Calculated properties

formula  symmetry  method  calculated E_gap [eV]
LaAu3F12  R-3c  HSE  4.52
tetragonal LiPaN2  I41/amd, No. 141  HSE  2.93